KBaBi [F-43m] | hybrid DFT (HSE06) | theoretical energy gap 1.22 eV